{"formula": "Ga2GeS", "sg": "I-42d", "xc": "r²SCAN", "remark": "signs depend on the cell's orientation", "NLO coefficient d14 [pm/V]": -105}
{"formula": "BaTaVO6", "sg": "P3", "xc": "r²SCAN", "remark": "signs depend on the cell's orientation", "NLO coefficient d11 [pm/V]": 6.16, "NLO coefficient d22 [pm/V]": -5.97, "NLO coefficient d33 [pm/V]": 3.19, "NLO coefficient d31 [pm/V]": -3.17}
{"formula": "YInS2", "sg": "R3m", "xc": "r²SCAN", "remark": "signs depend on the cell's orientation", "NLO coefficient d22 [pm/V]": 22.0, "NLO coefficient d33 [pm/V]": -17.6, "NLO coefficient d31 [pm/V]": 9.14}
{"formula": "Ag2CuTaTe4", "sg": "P-42m", "xc": "r²SCAN", "remark": "signs depend on the cell's orientation", "NLO coefficient d14 [pm/V]": 10.7}
{"formula": "enargite-type Cu3PS4", "xc": "r²SCAN", "remark": "signs depend on the cell's orientation", "NLO coefficient d33 [pm/V]": -27.1, "NLO coefficient d32 [pm/V]": 13.2, "NLO coefficient d31 [pm/V]": 1.56}
{"formula": "orthorhombic Ga2Se3", "xc": "r²SCAN", "remark": "signs depend on the cell's orientation", "NLO coefficient d31 [pm/V]": -46.5, "NLO coefficient d32 [pm/V]": 36.8, "NLO coefficient d33 [pm/V]": -21.6}
{"formula": "beta-NaFeO2-type LiInS2", "xc": "r²SCAN", "remark": "signs depend on the cell's orientation", "NLO coefficient d33 [pm/V]": 10.8, "NLO coefficient d31 [pm/V]": -4.91, "NLO coefficient d32 [pm/V]": -4.43}
{"formula": "Mg3HgS4", "sg": "P-43m", "xc": "r²SCAN", "remark": "signs depend on the cell's orientation", "NLO coefficient d14 [pm/V]": 7.78}
{"formula": "MgBeSe2", "sg": "Cm", "xc": "r²SCAN", "remark": "signs depend on the cell's orientation", "NLO coefficient d11 [pm/V]": 3.32, "NLO coefficient d13 [pm/V]": -2.63, "NLO coefficient d33 [pm/V]": 2.12, "NLO coefficient d31 [pm/V]": 1.95, "NLO coefficient d32 [pm/V]": -1.75, "NLO coefficient d12 [pm/V]": -1.21}
{"formula": "huntite-type YGa3(BO3)4", "sg": "R32", "xc": "r²SCAN", "remark": "signs depend on the cell's orientation", "NLO coefficient d11 [pm/V]": 2.05}
{"formula": "NdP3O9·3H2O", "sg": "P-6", "xc": "r²SCAN", "remark": "signs depend on the cell's orientation", "NLO coefficient d22 [pm/V]": -0.22, "NLO coefficient d11 [pm/V]": -0.08}
{"formula": "ZnInAlTe2Se2", "sg": "P1", "xc": "r²SCAN", "remark": "signs depend on the cell's orientation", "NLO coefficient d13 [pm/V]": -4.15, "NLO coefficient d33 [pm/V]": 2.72, "NLO coefficient d16 [pm/V]": -1.88, "NLO coefficient d12 [pm/V]": 1.71}